## BaBeO2 (space group No. 64)
r²SCAN results
ρ: 5.69 g/cm3
formation energy ΔEcp relative to the most competing phases: -8 meV per atom
cohesion energy: 5.80 eV per atom

## Zr3O2 (space group Ama2)
r²SCAN results
ρ: 6.70 g/cm3
formation energy ΔEcp relative to the most competing phases: 17 meV per atom
cohesion energy: 6.89 eV per atom
N(EF): 0.20 per eV per atom

## BN3Zr4 (space group No. 221)
r²SCAN results
total magnetic moment per atom: 0.00 μ_B/atom

## Ti6Co2AuC6 (space group Cmme)
r²SCAN results
computed bandgap: 0.00 eV